According to PBE, ZrTaSiGe (Pmm2) (at 16 GPa) has an average volume per atom of 15.9 Å3/atom. According to MACE-MPA-0 (machine-learned potential), ScGa2BN4 (Cm) has an average volume per atom of 10.7 Å3/atom.